| formula | symmetry | case | functional | remark | result | observed |
|---|---|---|---|---|---|---|
| Sc3FeC4 | Immm | - | r²SCAN | - | maximum magnetic moment on an individual atom 2.26 Bohr magnetons; magnetisation μ_0M 0.06 T; abs(P(E_F)) 5 %; energetic preference for ferromagnetism over the lowest-lying alternative ordering -42 meV per magnetic atom | - |
| orthorhombic CsPrCdTe3 | No. 63 | - | r2SCAN+rVV10 | - | rigidity modulus 13 GPa; tensile modulus 31 GPa | - |
| tetragonal Mn9Be5Si13 | No. 107 | - | r²SCAN | the magnetic order is undecided | maximum magnetic moment on an individual atom 0.17 Bohr magnetons; abs(P(E_F)) 59 %; energetic preference for ferromagnetism over the lowest-lying alternative ordering 2 meV per magnetic atom | - |
| NaLiBeO2 | Pbcm | - | a learned potential, which relaxed it where DFT didn't | - | MLIP-relaxed volume 8.78 Å^3/atom; formation energy from geometry optimization with a machine learning interatomic potential alone -2.301 eV/atom; energy above hull (E_hull) from relaxation with only a machine learning interatomic potential 43 meV per atom | - |
| YFe2Si2 | I4/mmm | - | r²SCAN | - | volume 15.6 Å^3/atom | - |
| tetragonal Na5La3O7 | No. 119 | ion: Na, by: vacancy | the learned potential PET-MAD (on structures that it relaxed and DFT didn't) | - | MLIP energy barrier for sodium migration via the vacancy mechanism 0.71 eV; E_m(V_Na) for 3D percolation (MLIP) 1.40 eV | - |
| monoclinic CsCr2F6 | No. 5 | - | r²SCAN | - | maximum magnetic moment on an individual atom 3.07 Bohr magnetons; magnetisation μ_0M 0.00 T; energetic preference for ferromagnetism over the lowest-lying alternative ordering -6 meV per magnetic atom | - |
| orthorhombic TlAlSBr2 | No. 19 | - | HSE | - | calculated electronic band gap 4.11 eV | - |
| monoclinic Cr2TiS4 | No. 8 | - | r²SCAN | the magnetic order is undecided | maximum magnetic moment on an individual atom 3.26 Bohr magnetons; magnetisation μ_0M 0.19 T; abs(P(E_F)) 76 %; energetic preference for ferromagnetism over the lowest-lying alternative ordering -32 meV per magnetic atom | - |
| tetragonal NaAlS2 | No. 92 | - | r²SCAN | - | formation enthalpy -1.41 eV/atom | - |
| RbAu3Se2 | P63/mmc | - | PBEsol, harmonic | - | lowest Γ-point optical phonon frequency (PBEsol, negative if imaginary) 3 cm-1; PBEsol maximum zone-center phonon frequency without the nonanalytic term 254 cm-1; PBEsol-calculated frequency of the lowest-lying cell-doubling phonon (negative for an unstable mode) -7 cm-1; most negative imaginary-mode wavenumber calculated with the PBEsol functional (0 if none) -8 cm-1; PBEsol highest phonon frequency ω_max 254 cm-1 | - |
| trigonal SrPb2I6 | No. 162 | - | r2SCAN+rVV10 | - | volume 43.4 Å^3/atom | - |
| CdBr2 | P63mc | - | r2SCAN+D4 | - | ρ 5.14 g/cm^3; formation energy with respect to competing phases -110 meV per atom | CdBr2 (R-3m): density = 5192 kg/m³ (298 K) |
| cubic Mg3CoO4 | No. 221 | - | PBE+U | - | volume 9.7 Å^3/atom | - |
| CuNbBr6 | P1 | - | HSE | - | calculated electronic band gap 2.14 eV | - |
| tetragonal VWO4 | No. 109 | - | r2SCAN+rVV10 | - | maximum magnetic moment on an individual atom 1.67 Bohr magnetons; magnetisation μ_0M 0.54 T; abs(P(E_F)) 100 %; energetic preference for ferromagnetism over the lowest-lying alternative ordering 13 meV per magnetic atom | - |